ordered LiTa$_{0.5}$Nb$_{0.5}$O$_3$ (R3, #146), neutral Nb vacancy defect, Nb-rich by DFT-r2SCAN => unrelaxed formation energy E$_f$ 19.77 eV, ΔM$_{tot}$ 1 μB
PtS$_2$ (R$\bar{3}$m, #166), H at an interstitial site by r2SCAN+rVV10 with HSE06 band edges => zero-phonon transition energy for hole capture by the q = 0 defect 1.08 eV, reorganization energy for hole capture by the q = 0 defect 0.66 eV, mean phonon energy of the q → q + 1 hole-capture transition with q = 0 20 meV, lower bound on the Huang–Rhys factor S for hole capture in charge state 0 33.9, classical activation energy for non-radiative capture of a hole by the defect with charge 0 0.07 eV